Simulation summary

beta-Si₃N₄, vacant nitrogen site paired with silicon-site aluminum, charge -1, spin 1/2, on the N site with 3 Si at a mean 1.73 Å, about Cs symmetry, nucleus: N with 3 Si at 1.74 to 1.78 Å, 1.78 Å from the atom with the most spin by PBEsol on HSE06 geometries => isotropic ¹⁴N hyperfine coupling a 10.8 MHz, axial ¹⁴N hyperfine coupling b (A∥ = a + 2b) 0.82 MHz, quadrupole coupling eQVzz/h of ¹⁴N -2.27 MHz, net spin on the atom (in its Voronoi cell) 0.017 electrons